Simulation summary

## baddeleyite-type HfO₂, La_{Hf}-C_{O}, charge 0, spin 1/2, on the O site with 4 Hf at a mean 2.20 Å, about C1 symmetry, nucleus: O with 3 Hf at 2.02 to 2.14 Å, 4.49 Å from the atom with the most spin
DD-PBE0 on HSE06 geometries results
¹⁷O hyperfine coupling (A_xx + A_yy + A_zz)/3: -11.6 MHz
A_dip(¹⁷O) (A∥ = A_iso + 2A_dip): -2.53 MHz
nuclear quadrupole coupling constant of ¹⁷O: -1.00 MHz
Voronoi spin population of the atom: 0.015 electrons

## corundum (Al₂O₃), Oᵢ-Ga_{Al}, charge -1, spin 1/2, about C1 symmetry, nucleus: O with 4 Al at 1.83 to 1.99 Å, 2.18 Å from the atom with the most spin
HSE06 results
remark: this charge is never the stable one
¹⁷O hyperfine coupling (A_xx + A_yy + A_zz)/3: -27.1 MHz
A_dip(¹⁷O) (A∥ = A_iso + 2A_dip): -7.02 MHz
nuclear quadrupole coupling constant of ¹⁷O: 2.10 MHz
nuclear quadrupole coupling asymmetry η: 0.72
Voronoi spin population of the atom: 0.038 electrons
atomic s spin population ρ_s (PAW sphere): 0.003 electrons

## rutile GeO2 (P42/mnm), As on Ge's site next to a vacancy of O, charge 0, spin 1/2, about Cs symmetry, nucleus: O with 2 Ge at 1.83 to 1.92 Å and 1 As at 1.97 Å, 1.92 Å from the atom with the most spin
HSE06 results
remark: this charge is never the stable one
¹⁷O hyperfine coupling (A_xx + A_yy + A_zz)/3: -26.1 MHz
A_dip(¹⁷O) (A∥ = A_iso + 2A_dip): -15.0 MHz
nuclear quadrupole coupling constant of ¹⁷O: 7.36 MHz
nuclear quadrupole coupling asymmetry η: 0.39
Voronoi spin population of the atom: 0.085 electrons
atomic s spin population ρ_s (PAW sphere): 0.003 electrons

## ZrHfO₄ (Pc), Y_{Hf}, polar orthorhombic phase, Hf and Zr in alternate (001) planes, charge +1, spin 1, about C1 symmetry, nucleus: O with 2 Zr at 2.11 to 2.16 Å, 1 O at 2.29 Å and 1 Y at 2.35 Å, 4.38 Å from the atom with the most spin
r2SCAN on HSE06 geometries results
remark: a lower, rearranged state exists; the defect's images may have set the spin's place; in a test radical the isotropic part was over 25% off the all-electron value
¹⁷O hyperfine coupling (A_xx + A_yy + A_zz)/3: -38.5 MHz
A_dip(¹⁷O) (A∥ = A_iso + 2A_dip): -38.5 MHz

## monoclinic Ga₂O₃, Ca_{Ga}, charge 0, spin 1/2, on the Ga site with 6 O at a mean 2.00 Å, about C1 symmetry, nucleus: O with 3 Ga at 1.84 to 1.97 Å, 2.81 Å from the atom with the most spin
PBEsol on HSE06 geometries results
¹⁷O hyperfine coupling (A_xx + A_yy + A_zz)/3: -10.1 MHz
A_dip(¹⁷O) (A∥ = A_iso + 2A_dip): -15.8 MHz
nuclear quadrupole coupling constant of ¹⁷O: 3.44 MHz
Voronoi spin population of the atom: 0.101 electrons

## bixbyite In2O3 (Ia-3), Cr on In's site, charge +2, spin 1/2, on the In site with 6 O at a mean 2.19 Å, about C2 symmetry, nucleus: O with 1 Cr at 1.82 Å and 3 In at 2.32 to 2.36 Å, 1.82 Å from the atom with the most spin, mean of 2 alike
DD-PBE0 on HSE06 geometries results
¹⁷O hyperfine coupling (A_xx + A_yy + A_zz)/3: -0.24 MHz
A_dip(¹⁷O) (A∥ = A_iso + 2A_dip): -8.88 MHz
Voronoi spin population of the atom: 0.017 electrons

## hexagonal La₂O₃, Hᵢ-N_{O}, charge +1, spin 1/2, on the O site with 6 La at a mean 2.73 Å, about C1 symmetry, nucleus: O with 4 La at 2.39 to 2.49 Å and 1 H at 2.41 Å, 3.02 Å from the atom with the most spin
DD-PBE0 on HSE06 geometries results
remark: this charge is never the stable one
¹⁷O hyperfine coupling (A_xx + A_yy + A_zz)/3: -4.37 MHz
A_dip(¹⁷O) (A∥ = A_iso + 2A_dip): -5.18 MHz
nuclear quadrupole coupling constant of ¹⁷O: -1.04 MHz
Voronoi spin population of the atom: 0.029 electrons

## monoclinic ZrO₂ (P2₁/c), Ga_{Zr}-C_{O}, charge +2, spin 1/2, on the O site with 3 Zr at a mean 2.09 Å, about C1 symmetry, nucleus: O with 1 C at 1.34 Å and 2 Zr at 2.18 to 2.22 Å, 1.34 Å from the atom with the most spin
DD-PBE0 on HSE06 geometries results
¹⁷O hyperfine coupling (A_xx + A_yy + A_zz)/3: -6.34 MHz
A_dip(¹⁷O) (A∥ = A_iso + 2A_dip): -14.1 MHz
nuclear quadrupole coupling constant of ¹⁷O: -6.91 MHz
Voronoi spin population of the atom: 0.086 electrons